First-principles data

Task: estimate the LDA result for Bi$_2$CoLa$_4$ (#65) (remark: doubtful: it includes the strain energy of another functional's geometry).
Answer: energy relative to the I4/mmm phase 36.63 meV atom⁻¹

Q: What does PET-OMat-S (machine-learned potential) give for Ni$_2$CaSb$_2$ (#12)?
A: The energy relative to the I4/mmm phase is -14.36 meV atom⁻¹.

Task: estimate the SevenNet-l3i5 (machine-learned potential) result for Cu$_5$Ag$_2$ (#139) (relaxed from Immm).
Answer: energy relative to the I4/mmm phase 0.00 meV atom⁻¹

Task: estimate the TM result for rock-salt SnSe (#225).
Answer: energy relative to the I4/mmm phase -40.24 meV atom⁻¹

Q: What does RPA@r²SCAN give for Mo$_2$V (#164)?
A: The energy relative to the I4/mmm phase is -28.95 meV atom⁻¹.

Q: What does PET-OMat-S (machine-learned potential) give for AlV$_2$ (#140)?
A: The energy relative to the I4/mmm phase is 260.4 meV atom⁻¹.

Q: What does rMS-RPBEl give for Zn$_3$Li$_4$ (#166) (initial space group R$\bar{3}$m) (remark: doubtful: it includes the strain energy of another functional's geometry)?
A: The energy relative to the I4/mmm phase is -29.18 meV atom⁻¹.

Q: What does HSE06+D3(BJ) give for HgF (#186) (remark: doubtful: it includes the strain energy of another functional's geometry)?
A: The energy relative to the I4/mmm phase is 382.0 meV atom⁻¹.